Computed values

tetragonal Ti₁₂ZnIn₃ [P4/mmm] by r²SCAN -> net moment 1.10 μB per atom
Ba5Sb2 [C2/c] by r2SCAN+rVV10 -> net moment 0.00 μB per atom
NaCuPuTe3 [Cmcm] by r2SCAN+rVV10 -> net moment 0.00 μB per atom
trigonal RbSrNpBr₆ [P3̄1c] by r2SCAN+U -> net moment 0.44 μB per atom
orthorhombic PuPtHg [Cmcm] by r²SCAN -> net moment 0.00 μB per atom
NbVPd14 [P4/mmm] by r²SCAN -> net moment 0.00 μB per atom
tetragonal Cs₂NbBr₅Cl [I4mm] by r2SCAN+rVV10 -> net moment 0.00 μB per atom
monoclinic Ca₂YMoO₆ [C2/m] by r2SCAN+U -> net moment 0.00 μB per atom
monoclinic Na₃CoF₇ [Cm] by r2SCAN+U -> net moment 0.09 μB per atom
tetragonal Pd₁₂Au₃Ga [P4/mmm] by r²SCAN -> net moment 0.04 μB per atom
rhombohedral Li₃Y₃PuSe₈ [R3̄m] by r2SCAN+rVV10 -> net moment 0.00 μB per atom
monoclinic Na₃Li₂PuO₆ [C2/m] by r²SCAN -> net moment 0.08 μB per atom
tetragonal ZnFe₂F₆ [P4₂/mnm] by r2SCAN+U -> net moment 0.00 μB per atom
MgFe2(PO4)2 [C2/c] by r2SCAN+U -> net moment 0.31 μB per atom
triclinic RbMnO₂ [P1̄] by r2SCAN+U -> net moment 0.00 μB per atom
orthorhombic CaCe₂RhPt₂Pb₃ [Amm2] by r²SCAN -> net moment 0.00 μB per atom